Relaxed structures from a DFT study of the reaction Al(CH3CH(CH2)CH3)3* → Al(CH3CH(CH2)CH3)2* + CH3CH(CH2)CH3* on Al/Ni-terminated NiAl(110) precovered with 1.8 CH3CH(CH2)CH3 per nm²

They can include metastable forms and reference structures, such as a clean host or a free molecule. Learned potentials proposed many of the starting structures, and made any amorphous part.

A slab (Al56C12H27Ni56), relaxed in rev-vdW-DF2 with the first 56 atoms held:
151
Lattice="14.112 0 0 -4.704 11.6418 0 0 0 25" pbc="T T F"
Ni 0 0 6
Ni 7.056 0 6
Al 4.704 0.832 6
Al 11.76 0.832 6
Ni 2.352 1.663 6
Ni 9.408 1.663 6
Al 0 2.495 6
Al 7.056 2.495 6
Ni 4.704 3.326 6
Ni 11.76 3.326 6
Al 2.352 4.158 6
Al 9.408 4.158 6
Ni 0 4.989 6
Ni 7.056 4.989 6
Al -2.352 5.821 6
Al 4.704 5.821 6
Ni 2.352 6.652 6
Ni 9.408 6.652 6
Al 0 7.484 6
Al 7.056 7.484 6
Ni -2.352 8.316 6
Ni 4.704 8.316 6
Al 2.352 9.147 6
Al 9.408 9.147 6
Ni 0 9.979 6
Ni 7.056 9.979 6
Al -2.352 10.81 6
Al 4.704 10.81 6
Ni 3.528 0 8.037
Ni 10.584 0 8.037
Al 1.176 0.832 8.037
Al 8.232 0.832 8.037
Ni 5.88 1.663 8.037
Ni 12.936 1.663 8.037
Al 3.528 2.495 8.037
Al 10.584 2.495 8.037
Ni 1.176 3.326 8.037
Ni 8.232 3.326 8.037
Al -1.176 4.158 8.037
Al 5.88 4.158 8.037
Ni 3.528 4.989 8.037
Ni 10.584 4.989 8.037
Al 1.176 5.821 8.037
Al 8.232 5.821 8.037
Ni -1.176 6.652 8.037
Ni 5.88 6.652 8.037
Al 3.528 7.484 8.037
Al 10.584 7.484 8.037
Ni 1.176 8.316 8.037
Ni 8.232 8.316 8.037
Al -1.176 9.147 8.037
Al 5.88 9.147 8.037
Ni -3.528 9.979 8.037
Ni 3.528 9.979 8.037
Al 1.176 10.81 8.037
Al 8.232 10.81 8.037
Ni 2.368 1.667 10.011
Ni 9.403 1.659 10.019
Ni 4.713 3.321 10.031
Al 11.755 5.794 10.039
Ni 9.418 6.649 10.016
Ni -2.346 8.298 10.02
Al 9.426 9.148 10.032
Al -2.33 10.81 10.046
Al 4.693 10.811 10.029
Ni 2.347 11.639 10.03
Al 4.712 0.826 10.063
Al 11.775 0.823 10.096
Al -0.005 2.477 10.093
Al 7.056 2.495 10.068
Ni 11.777 3.3 10.058
Al 2.359 4.141 10.064
Al 9.409 4.151 10.061
Ni 0.02 4.995 10.088
Ni 7.051 5.001 10.07
Al 4.727 5.829 10.076
Ni 2.321 6.61 10.065
Al 0.009 7.474 10.093
Al 7.052 7.485 10.09
Ni 4.738 8.341 10.057
Al 2.331 9.122 10.078
Ni 0.017 9.96 10.062
Ni 9.395 11.624 10.093
Ni 7.062 9.978 10.154
Ni -1.262 6.62 11.948
Ni 8.333 8.335 11.937
Ni -3.506 9.971 11.942
Ni 3.526 9.993 11.939
Ni 5.775 11.619 11.941
Ni 5.877 1.656 11.993
Ni 1.204 3.319 11.994
Ni 8.212 3.324 11.994
Ni 3.544 4.969 11.959
Ni 10.612 4.973 11.987
Al 3.535 7.476 12.018
Ni -1.137 11.635 11.988
Al 1.259 0.835 12.108
Ni 12.943 1.656 12.097
Al 10.537 2.5 12.135
Al 8.297 5.8 12.135
Ni 5.909 6.634 12.095
Ni 1.151 8.291 12.102
Al -1.21 9.159 12.139
Al 8.206 0.835 12.203
Al 3.54 2.492 12.207
Al -1.165 4.135 12.165
Al 5.873 4.137 12.187
Al 10.588 7.478 12.197
Al 1.194 10.807 12.186
Al 1.209 5.776 12.322
Al 5.857 9.152 12.29
Al 8.272 10.797 12.298
H 12.677 1.431 13.943
H 6.159 6.851 13.932
C 12.817 0.307 14.039
C 1.119 6.972 14.044
C 5.995 7.973 14.02
H 1.21 8.102 13.966
H -1.008 6.647 14.329
H 3.87 8.165 14.428
H 11.845 0.008 14.474
H 0.816 0.207 14.549
H 6.949 8.288 14.481
H 2.058 6.702 14.563
H 0.192 4.518 14.912
H 9.299 9.559 14.863
C -0.093 6.687 14.959
C 4.823 8.176 15.004
H 4.91 10.359 14.95
C 13.949 0.093 15.066
H 4.631 6.064 15.525
H -0.455 8.778 15.481
C 0.059 5.332 15.646
H -0.133 2.167 15.747
C 4.903 9.54 15.689
C 9.209 10.324 15.652
C 4.755 7.038 16.026
C -0.289 7.809 15.981
C -0.223 1.154 16.168
H 8.26 10.155 16.188
H -0.823 5.096 16.262
H 0.946 5.327 16.302
H 5.823 9.613 16.293
H 4.044 9.696 16.359
H -4.079 10.172 16.366
H 5.682 6.998 16.622
H -1.156 7.61 16.63
H 0.603 7.91 16.623
H 12.931 1.094 16.71
H 3.911 7.176 16.721
H 0.591 1.016 16.898
